## β-Si3N4(0001) with 6.0 OH and 6.0 NH per nm², Cl atom (bonded to B; accepting 2 H bonds from O) of intact adsorbed BCl3, coverage 0.67 per nm²
HSE06 ΔSCF on r2SCAN+rVV10 geometries results
remark: not checked against measurements; the surface is metastable, as it has a lower form; a bond of the surface opens
Cl 2p3/2 core-electron binding energy shift (ΔCEBE) relative to Cl bound to B in an isolated BCl3 molecule: -2.64 eV